NiScLiGe (F-43m, #216) was studied in HSE, where its calculated minimum direct band gap equals 1.29 eV and its bandgap calculated with spin–orbit coupling (SOC) equals 0.86 eV.
Within HSE, Sm2OSeF2 (P63/m, #176) (remark: 4f levels left out) is found to have a calculated minimum direct band gap of 3.73 eV.
C13H9Cl2N5OS2 (P-1, #2) was studied in HSE, where its calculated minimum direct band gap equals 3.87 eV and its bandgap calculated with spin–orbit coupling (SOC) equals 3.87 eV.
Within HSE, NpLiRbO3 (Cmcm, #63) is found to have a calculated minimum direct band gap of 2.92 eV.
BaO2F (Cm, #8) was studied in HSE, where its calculated minimum direct band gap equals 2.19 eV.
Within r2SCAN+rVV10, Au3K2RbAs2 (R-3m, #166) is found to have a calculated minimum direct band gap of 1.12 eV and a bandgap calculated with spin–orbit coupling (SOC) of 0.84 eV.
Within HSE, OsMg2Li3O6 (C2/m, #12) is found to have a calculated minimum direct band gap of 2.87 eV.
Fe4MnCuO8 (F-43m, #216) was studied in HSE, where its calculated minimum direct band gap equals 1.88 eV.